First-principles data

K2Pd2Sn [P-3m1] | r2SCAN | net spin moment: 0.00 μB per atom
cubic strontium germanate | an optimally tuned hybrid (PBE-based) | tuned percentage of short-range HF exchange: 26.8 % | position variance ⟨r²⟩ − ⟨r⟩² of the tuning Wannier function: 1.08 Å²
TaNb6In [Pm-3] | r2SCAN | E_form: -0.06 eV per atom
TaV3C(212) surface [Pnma] | PBEsol | specific surface energy: 3.17 J m⁻²
fluoroperovskite cesium calcium fluoride | r2SCAN+rVV10 | calculated E_gap: 8.08 eV
HfZr3O8 [P-1] | r2SCAN | density ρ: 6.84 g/cm^3 | energy relative to the most stable decomposition products: 0 meV per atom | cohesive energy (E_coh): 7.60 eV per atom
Sr8Ta15AsO48 [P1], (1-11) surface | r2SCAN | specific surface energy: 1.18 J m⁻²
silver tantalate (AgTaO3) [R-3c], Mg interstitial | r2SCAN | relaxation volume of one Mg interstitial: 14.9 Å3 | change in the cell's net magnetic moment due to a single magnesium interstitial: 0.00 μB
ZrRu2(11-22) surface [P6_3/mmc] | r2SCAN | work function Φ: 4.23 eV
Li8LaMg48Sc7O64 [I4/mmm] | HSE06 | bandgap calculated with spin–orbit coupling (SOC): 6.19 eV
β-gallium oxide, Ni atom occupying a Ga lattice site | the study of a defect (r2SCAN, against HSE06's band edges) | defect formation energy at mid-gap under the most favorable growth conditions: 1.05 eV
β-InGaO3 | HSE06 | calculated minimum direct band gap: 3.49 eV | bandgap calculated with spin–orbit coupling (SOC): 3.44 eV; vs measured: band gap = 3.3 eV (β-Ga2O3 type, approximate)